Computed values

Pt3Al in I4/mcm, (101) surface, 8.9 Å film by PET-OMAD-S (machine-learned potential) => γ_surf 1.67 J m-2
VCoP2 in P63/mmc, No. 194, (11-20) surface, 6.6 Å film by MACE-MPA-0 (machine-learned potential) => γ_surf 1.79 J m-2
Ni5Pt in Cmmm, No. 65, (100) surface, 5.4 Å film by SevenNet-l3i5 (machine-learned potential) => γ_surf 2.23 J m-2
Zr2N in P42/mnm, No. 136, (001) surface, 6.6 Å film by rev-vdW-DF2 => γ_surf 2.41 J m-2
rutile tin(IV) oxide in P42/mnm, No. 136, (110) surface, 13.5 Å film by DFT (LDA) (remark: doubtful: it includes the strain energy of another functional's geometry) => γ_surf 1.34 J m-2
lutetium orthoaluminate (LuAlO3) in R3c, No. 161, (11-20) surface, 10.5 Å film by PBE+D4 (remark: doubtful: it includes the strain energy of another functional's geometry) => γ_surf 1.63 J m-2
orthorhombic zinc germanium dinitride, (010) surface, 9.7 Å film by PET-MAD-S 1.6+D3(BJ) (machine-learned potential) => γ_surf 2.09 J m-2
CSi3 in P3m1, No. 156, (11-20) surface, 5.1 Å film by MACE-MPA-0 (machine-learned potential) => γ_surf 1.02 J m-2